{"compound": "cubic Ba1 Nb2 O6 Pb1", "space_group": "Fm-3m", "method": "vdW-DF-cx", "bulk elastic modulus [GPa]": 188}
{"compound": "tetragonal La1 Ni2 S6 Y1", "space_group": "P4/mmm", "method": "PBE", "average DOS within approximately ±0.2 eV of the Fermi level [states/eV per atom]": 0.549}
{"compound": "cubic perovskite lanthanum aluminate", "system": "-3% [110] uniaxial strain", "method": "PBE+D4", "energy relative to the unstrained structure [meV per atom]": 11.59, "stress along the uniaxial loading direction (positive for tension) [GPa]": -11.38}
{"compound": "trigonal Gd1 Lu1 O3", "space_group": "P3m1", "system": "in the LaLuO3 lattice", "method": "MACE-MPA-0 (machine-learned potential)", "elastic tensor component C11 [GPa]": 155.7, "elastic tensor component C12 [GPa]": 100.8, "elastic tensor component C13 [GPa]": 50.64, "elastic tensor component C33 [GPa]": 117.8, "elastic tensor component C44 [GPa]": 31.80}
{"compound": "W2Se3S", "system": "sheet, +1% uniaxial strain along a shortest lattice vector", "method": "PBE", "ionization energy [eV]": 5.22}
{"compound": "orthorhombic Ge1 Hf1 Se8 Ti2", "space_group": "Pmm2", "method": "r2SCAN+rVV10", "average DOS within approximately ±0.4 eV of the Fermi level [states/eV per atom]": 0.219}
{"compound": "Lu3ScAg4", "space_group": "Im-3m", "system": "on the lattice of ScCd3Ag4", "method": "PBE", "mean nearest-neighbour (NN) spacing [Å]": 2.945, "⟨d⟩ from the Lu site to its 8 NNs [Å]": 2.945}
{"compound": "orthorhombic Bi3 In4 Sb1", "space_group": "Pmma", "system": "[100], [001] shear strain component = +6.75%", "method": "PET-OMat-S (machine-learned potential)", "energy relative to the unstrained structure [meV per atom]": 7.651, "shear stress [GPa]": 1.088}
{"compound": "orthorhombic Cs1 F2 I1 Tl1", "space_group": "Imm2", "method": "PET-MAD-S 1.6 (machine-learned potential)", "atomic volume [Å^3/atom]": 30.9}
{"compound": "orthorhombic Mo1 Pt2 Si3", "space_group": "Pmc2_1", "system": "+1% [100] uniaxial strain", "method": "LAK", "average DOS within approximately ±0.4 eV of the Fermi level [states/eV per atom]": 0.193}
{"compound": "GeSiO4", "space_group": "Cmmm", "system": "+2% biaxial strain in the (100) plane", "method": "PBEsol", "lowest zone-center optical phonon frequency (negative if imaginary) [cm⁻¹]": 190.2, "average high-frequency dielectric constant": 4.032}
{"compound": "trigonal C1 Ga1 Ge1 Ta1", "space_group": "P3m1", "system": "1.5 GPa", "method": "PBEsol", "average DOS within approximately ±0.2 eV of the Fermi level [states/eV per atom]": 0.373}